First-principles data

According to r2SCAN meta-GGA, cubic Mg3Ti13C8 [Pm-3m] has an E_form of -0.63 eV/atom. According to r2SCAN meta-GGA, NaGdPd14S16 [C2] has an E_form of -0.61 eV/atom.